An N atom (in N2, which has no bond to the surface; bonded to N; one of 2 alike) of reacted N2O (split into N2 (with no bond to the surface) and O (on Si)) on p(2×2) asymmetric-dimer reconstruction of clean Si(100) (coverage 0.85 per nm²) was studied in HSE06 ΔSCF on r2SCAN+rVV10 geometries (remark: other products may be lower; less sure, as electrons probably drifted into a level that the hole pulls down; a charge-transfer final state, so the main line may lie higher), where its E_B(N 1s) (adsorbate-free surface E_vac = 0, calibrated to one experimental line) equals 406.45 eV.
Within r2SCAN+rVV10, the etch step (*Ge)(*Si)SiCl2 + HCl(g) → (*Ge)SiCl3 + *SiH (HCl breaking the Si-Si back bond; once the site has reacted with 1 Cl2) on Si0.5Ge0.5(100)-(2×1) with its dimer atoms each bearing one Cl (1.22 nm² cell) (remark: includes the strain of a crowded layer; one random arrangement of the alloy) is found to have a r(Si-Cl) at the TS, bond formed of 2.42 Å, a r(Si-H) at the TS, bond formed of 2.15 Å, a Cl-H separation at the saddle point (bond broken in the reaction) of 1.36 Å, a r‡(Si-Si), bond cleaved in the reaction of 3.17 Å and a lower bound on the imaginary-mode wavenumber of the transition state of 357 cm⁻¹.
NH2⁻ formation from AlCl(NH2)2 by gas-phase DEA with loss of neutral AlCl(NH2) was studied in r2SCAN-D4//ωB97X-D3(BJ) (remark: not checked against measurements), where its thermodynamic threshold (T = 0 K) equals 3.78 eV.
Within r2SCAN+rVV10, tetragonal (P42/nmc) Hf0.5Zr0.5O2 with Ti on 6.25% of the cation sites (clamped to the polar phase's (111) plane at +2% biaxial strain, in its own lowest orientation, one quasi-random Hf15Zr15Ti2O64 cell) (remark: not checked against measurements; the tetragonal cell is distorted, and is tetragonal only on average) is found to have a ⟨ε_∞⟩ of 4.95.